rev-vdW-DF2 gives the reaction CH3Cl* → CH3* + Cl* on Co/Si-terminated CoSi2(110) (remark: this method missed its lab check) an activation energy from the adsorbed reactant of 1.11 eV and an E_TS relative to the gas-phase reactant of 0.56 eV.

r2SCAN+rVV10 predicts that Hf(NEtMe)4 adsorbed on a free sheet of graphene (coverage 0.77 per nm², intact) has a minimum nonbonded H(ads)···C(surf) distance of 2.79 Å and a largest Hf-N bond length change, adsorbed minus free molecule of 0.017 Å.

r2SCAN+rVV10 predicts that the removal of one surface atom as Cu(g) on Cu(111) surface carrying 1.5 adsorbed fluorine atoms per nm², with no termination before adsorption (surface area of 0.66 nm² per cell) (remark: not checked against measurements; an upper bound) has a ΔE_rem (minimum over sites found, any ligands supplied by the surface) of 4.83 eV.

r2SCAN+rVV10 gives MoO2Cl2 on NH-terminated TiN(111), with 1 ML NH in the next-layer N sites (adsorbed as the whole molecule, 1.08 per square nanometre) (remark: an idealized termination) a Bader charge on the adsorbate (net, positive for electron loss) of -0.64 e, a change in work function on adsorption (ΔΦ) of 2.39 eV and an absolute net spin population of the adsorbate from Hirshfeld analysis of 0.68 Bohr magnetons.

hybrid DFT (HSE06) gives N on O's site in amorphous In-Ga-Zn oxide (In:Ga:Zn = 1:3:2) (at an O site originally bonded to Ga at 1.82 Å, Ga at 1.88 Å, Zn at 1.94 Å, Fermi level at the conduction band minimum, against ½N2 and ½O2) (remark: a learned potential made the glass; not checked against measurements, and a related check on crystals missed; a single hole may be bound too weakly; one site in one model) an E_f (q = 0) of 4.66 eV.

r2SCAN+rVV10 gives an S atom (bonded to H and C, and to Al of the surface) of intact adsorbed EtSH on adsorbate-free Al (111) facet (surface concentration Γ = 0.91 nm⁻²) a S-H bond distance of 1.35 Å, a S-C bond distance of 1.84 Å, a distance from adsorbate S to the bonded surface Al atom of 2.61 Å and a height above the topmost non-hydrogen atom of the adsorbate-free surface of 2.8 Å.

hybrid DFT (HSE06) predicts that P on Si's site next to interstitial H in 3C-SiC (F-43m) (in its lowest form at each charge) (remark: the pair may not be bound; not checked against measurements) has an ε(+2/0) − E_VBM at ΔV/V = -1.5% (hydrostatic) of 1.345 eV, an ε(+2/0) − E_VBM at ΔV/V = +1.5% (hydrostatic) of 1.348 eV, a thermodynamic transition level +2/0 above the valence band edge for -2% biaxial strain on (001), in the most stable defect orientation of 1.282 eV, a thermodynamic transition level +2/0 above the valence band edge for +2% biaxial strain on (001), in the most stable defect orientation of 1.222 eV, an ε(+2/0) − E_VBM for the lowest-energy orientation under [110] uniaxial stress at -1% strain of 1.288 eV and an ε(+2/0) − E_VBM for the lowest-energy orientation under [110] uniaxial stress at +1% strain of 1.320 eV.

ωB97M-V//ωB97X-D3(BJ) predicts that gaseous SiCl3(OiPr) (name: trichloro(isopropoxy)silane) has a positive-ion energy change on relaxing from the neutral's geometry of -0.72 eV.

PBE0-D3(BJ)//ωB97X-D3(BJ) gives the gas-phase reaction e + SiH(OH)2 → OH⁺ + SiH(OH) + 2e (remark: not checked against measurements) a 0 K thermochemical limit for the reaction of 16.95 eV.

rev-vdW-DF2 predicts that an ordered monolayer of the thiol C8H18S (R-SH → RS* + ½ H2, R = octyl) on bare Ru(0001) (3.97 molecules per nm², 1 per cell) (remark: not checked against measurements) has a ΔE_rxn per molecule (vs uncoated surface + gas, negative if favourable) of -2.74 eV, a SAM formation energy per area vs the unfunctionalized surface and gas-phase precursor (favorable when negative) of -10.9 eV/nm² and a substrate work function before coating of 5.35 eV.

r2SCAN+rVV10 gives the reaction SiH2CH3* + H* → SiH2* + CH4(g) (elimination from an adsorbed fragment; the group's CH3 leaves with the other site's H) at two bonded surface atoms (Ge-SiH2CH3 and Ge-H) on Si(110) (rest of the surface covered with H) (in-plane supercell area of 1.25 nm²) a surface-normal dipole of the simulation cell at the TS minus that of the surface before reaction (positive outwards) of 0.45 e Å, a q_Hirshfeld(reacting Ge) at the TS of -0.07 e, a q_Hirshfeld(reacting H) at the TS of 0.03 e, a q_Hirshfeld(reacting Si) at the TS of 0.29 e and a q_Hirshfeld(reacting C) at the TS of -0.13 e.

HSEsol predicts that the (V_O–B_Si) defect complex in zircon-type HfSiO4 (lowest-energy configuration for each charge state) (remark: the supercell may bias an open shell's anisotropy; not checked against measurements) has a lowest principal value of the force dipole tensor at defect charge q = +2, Fermi level at the top of the valence band (positive when it dilates the crystal) of -8.6 eV, an elastic dipole P_mid (intermediate eigenvalue, positive for outward expansion of the crystal), charge +2, E_F = VBM of -4.4 eV and a maximum principal elastic dipole, charge +2, E_F − E_VBM = 0 (positive for expansion) of 4.5 eV.